Simulation summary

| crystal | space group | case | method | remark | result |
|---|---|---|---|---|---|
| monoclinic ZrO2 | P21/c | C on O's site next to C on O's site, in its lowest form at each charge | DFT-r2SCAN | not checked against measurements | relaxation volume (charge +1, Fermi level at the valence band top) 2.3 Å³; relaxation volume (charge +1, Fermi level at the conduction band bottom) 2.4 Å³ |
| cuprite (Cu2O) | - | H–H defect pair (H_i–H_i), lowest formation energy configuration for each q | HSEsol | not checked against measurements | relaxation volume (charge +1, Fermi level at the valence band top) 13.9 Å³; relaxation volume (charge +1, Fermi level at the conduction band bottom) 17.6 Å³ |
| Ga1 N1 | - | interstitial H atom, in the lowest-energy configuration along its migration path | DFT-r2SCAN | a rival form or path lies close; not checked against measurements | relaxation volume (charge +1, Fermi level at the valence band top) 7.1 Å³; relaxation volume (charge +1, Fermi level at the conduction band bottom) 12.8 Å³ |
| sapphire (Al2O3) | - | Au substitutional on Al, lowest formation energy configuration for each q | DFT-HSE06 | not checked against measurements | relaxation volume (charge -2, Fermi level at the valence band top) 16.6 Å³; relaxation volume (charge -2, Fermi level at the conduction band bottom) 0.2 Å³; slope of the formation energy with tensile biaxial strain in the (001) plane (charge -2, Fermi level at the valence band top) -655 meV/%; slope of the formation energy with tensile strain under uniaxial stress along [100] (charge -2, Fermi level at the valence band top) -229 meV/% |
| HfO2 | Pca21 | Mg on Hf's site next to interstitial H, in its lowest form at each charge | DD-r²SCAN | the pair may not be bound; not checked against measurements | relaxation volume (charge -3, Fermi level at the valence band top) 6.7 Å³; relaxation volume (charge -3, Fermi level at the conduction band bottom) 1.2 Å³; slope of the formation energy with tensile biaxial strain in the (001) plane (charge -3, Fermi level at the valence band top) -61 meV/%; slope of the formation energy with tensile strain under uniaxial stress along [100] (charge -3, Fermi level at the valence band top) 54 meV/% |
| beta-Si3N4 | - | interstitial O atom, lowest formation energy configuration for each q | DFT-r2SCAN | not checked against measurements | relaxation volume (charge 0) 2.6 Å³; slope of the formation energy with tensile biaxial strain in the (001) plane (charge 0) -43 meV/%; slope of the formation energy with tensile strain under uniaxial stress along [100] (charge 0, minimum over orientations) -78 meV/%; slope of the formation energy with tensile strain under uniaxial stress along [100] (charge 0, maximum over orientations) 37 meV/% |
| HfSiO4 | I41/amd | vacancy of Hf, in its lowest form at each charge | DFT-r2SCAN | a doubtful state; not checked against measurements | relaxation volume (charge -4, Fermi level at the valence band top) 13.1 Å³; relaxation volume (charge -4, Fermi level at the conduction band bottom) -2.8 Å³; slope of the formation energy with tensile biaxial strain in the (001) plane (charge -4, Fermi level at the valence band top) -175 meV/%; slope of the formation energy with tensile strain under uniaxial stress along [100] (charge -4, Fermi level at the valence band top) -83 meV/% |
| Si2 Zr1 | Cmcm, No. 63 | interstitial H atom, energetically preferred site, H with 2 Si and 2 Zr neighbors | DFT-r2SCAN | rough, from a coarse k-mesh | relaxation volume 3.3 Å³ |
| Si | - | C–As defect pair (C_Si–As_Si), lowest formation energy configuration for each q | DFT-HSE06 | - | relaxation volume (charge -1, Fermi level at the valence band top) -16.5 Å³; relaxation volume (charge -1, Fermi level at the conduction band bottom) -13.7 Å³; slope of the formation energy with tensile biaxial strain in the (001) plane (charge -1, Fermi level at the valence band top) 127 meV/%; slope of the formation energy with tensile strain under uniaxial stress along [110] (charge -1, Fermi level at the valence band top, minimum over orientations) -14 meV/%; slope of the formation energy with tensile strain under uniaxial stress along [110] (charge -1, Fermi level at the valence band top, maximum over orientations) 133 meV/% |
| alpha-quartz SiO2 | P3221, No. 154 | P–F defect pair (P_Si–F_O), lowest formation energy configuration for each q | DFT-r2SCAN | not checked against measurements | relaxation volume (charge -2, Fermi level at the valence band top) 6.4 Å³; relaxation volume (charge -2, Fermi level at the conduction band bottom) -23.4 Å³; slope of the formation energy with tensile biaxial strain in the (001) plane (charge -2, Fermi level at the valence band top) -74 meV/%; slope of the formation energy with tensile strain under uniaxial stress along [100] (charge -2, Fermi level at the valence band top, minimum over orientations) -65 meV/%; slope of the formation energy with tensile strain under uniaxial stress along [100] (charge -2, Fermi level at the valence band top, maximum over orientations) -3 meV/% |
| C1 Si1 | P63mc, No. 186 | substitutional Sn on the Si site at the (4,1) stacking fault on the (0001) plane, 4H, Zhdanov sequence towards the Si face, q = 0 | r²SCAN (VASP) | - | relaxation volume (far from the fault) 9.7 Å³ |
| ordered Hf0.5Zr0.5O2 | Pc, No. 7 | Ag substitutional on Hf, chemically ordered alloy, most stable configuration at every charge state | DD-r²SCAN | not checked against measurements | relaxation volume (charge -1, Fermi level at the valence band top) 1.1 Å³; relaxation volume (charge -1, Fermi level at the conduction band bottom) -1.1 Å³; slope of the formation energy with tensile biaxial strain in the (001) plane (charge -1, Fermi level at the valence band top) 54 meV/%; slope of the formation energy with tensile strain under uniaxial stress along [100] (charge -1, Fermi level at the valence band top) 8 meV/% |
| C | Fd-3m | Hg on C's site, in its lowest form at each charge | DFT-r2SCAN | - | relaxation volume (charge -1, Fermi level at the valence band top) 17.6 Å³; relaxation volume (charge -1, Fermi level at the conduction band bottom) 16.8 Å³; slope of the formation energy with tensile biaxial strain in the (001) plane (charge -1, Fermi level at the valence band top) -884 meV/%; slope of the formation energy with tensile strain under uniaxial stress along [110] (charge -1, Fermi level at the valence band top, minimum over orientations) -482 meV/%; slope of the formation energy with tensile strain under uniaxial stress along [110] (charge -1, Fermi level at the valence band top, maximum over orientations) -390 meV/% |
| Al1 N1 | - | vacancy–Zr defect pair (Va_N–Zr_Al), lowest formation energy configuration for each q | DFT-HSE06 | not checked against measurements | relaxation volume (charge +1, Fermi level at the valence band top) 5.6 Å³; relaxation volume (charge +1, Fermi level at the conduction band bottom) 12.6 Å³; slope of the formation energy with tensile biaxial strain in the (001) plane (charge +1, Fermi level at the valence band top) -39 meV/%; slope of the formation energy with tensile strain under uniaxial stress along [100] (charge +1, Fermi level at the valence band top, minimum over orientations) -27 meV/%; slope of the formation energy with tensile strain under uniaxial stress along [100] (charge +1, Fermi level at the valence band top, maximum over orientations) 11 meV/% |
| Ga1 In1 O4 Zn1 | P2/m, No. 10 | H–vacancy defect pair (H_i–Va_Zn), ordered-cation model, ground-state structure for each q | DD-r²SCAN | not checked against measurements | relaxation volume (charge -1, Fermi level at the valence band top) -3.2 Å³; relaxation volume (charge -1, Fermi level at the conduction band bottom) -6.9 Å³; slope of the formation energy with tensile biaxial strain in the (001) plane (charge -1, Fermi level at the valence band top) -118 meV/%; slope of the formation energy with tensile strain under uniaxial stress along [100] (charge -1, Fermi level at the valence band top) -31 meV/% |
| alpha-MoSi2 | I4/mmm, No. 139 | Hf substitutional on Mo | RPBE | not checked against measurements | relaxation volume 7.5 Å³; slope of the formation energy with tensile biaxial strain in the (001) plane -94 meV/%; slope of the formation energy with tensile strain under uniaxial stress along [100] -36 meV/% |